Simulation summary

## Li2InSbSe4 (space group No. 119)
DFT (LDA) results
remark: doubtful: it includes the strain energy of another functional's geometry
ΔE_mix vs. I41/amd LiInSe2 and I41/amd LiSbSe2: -0.024 meV atom⁻¹